Computed values

With PET-OMAD-S (machine-learned potential), we obtain for rhombohedral Hg2CdS2Se in No. 160 a formation energy of -0.32 eV/atom.